formula	system	method	remark	result
amorphous HfO₂ surface bearing 6.7 OH groups per nm²	reaction Ge2H6 → GeH3* + GeH3*, surface cell area 1.19 nm²	ωB97M-V//r²SCAN+rVV10	not checked against measurements; one patch of a glass that a learned potential made	energy of the adsorbed products relative to the separated reactants, with surface annealing -0.08 eV
(101)-oriented α-cristobalite SiO₂ with surface Si–H species at an areal density of 4.9 nm⁻²	reaction Si-H* + Hf(NEtMe)4 → Si-NEtMe* + HfH(NEtMe)3 (Hf(NEtMe)4 = tetrakis(ethylmethylamido)hafnium), surface cell area 1.63 nm²	optB88-vdW//r²SCAN+rVV10	not checked against measurements	E(adsorbed products) − E(separated reactants) -0.32 eV; reaction energy from the separated reactants to the separated products 0.13 eV; energy required to desorb the gaseous product 0.46 eV
clean Cu(111) surface	reaction [C3H7O]* + HfCp(NMe2)3 → NMe2* + [C3H7O]Hf(C5H5)(NMe2)2 (HfCp(NMe2)3 = (cyclopentadienyl)tris(dimethylamido)hafnium) at a full inhibitor layer of isopropanol (bound by iPrOH → C3H7O* + ½ H2; 3.4 per nm²), surface cell area 1.48 nm²	optB88-vdW//r²SCAN+rVV10	not checked against measurements	E(adsorbed products) − E(separated reactants) -0.99 eV; reaction energy from the separated reactants to the separated products 0.00 eV
bare TiN(100)	reaction C2H3O2* + H2 → AcOH + H* at a full inhibitor layer of acetic acid (bound by AcOH → C2H3O2* + ½ H2; 5.6 per nm²), 1.78 nm² cell	rev-vdW-DF2//r²SCAN+rVV10	r2SCAN+rVV10 missed its lab check on layers' densities and losses	E(adsorbed products) − E(separated reactants) 1.06 eV; reaction energy from the separated reactants to the separated products 2.73 eV; energy required to desorb the gaseous product 1.67 eV
bare Ru(0001)	reaction C3H7O* + H2 → iPrOH + H* at a full inhibitor layer of isopropanol (bound by iPrOH → C3H7O* + ½ H2; 3.8 per nm²), 1.57 nm² cell	optB88-vdW//r²SCAN+rVV10	r2SCAN+rVV10 missed its lab check on layers' densities and losses	E(adsorbed products) − E(separated reactants) -0.23 eV; reaction energy from the separated reactants to the separated products 0.52 eV; energy required to desorb the gaseous product 0.75 eV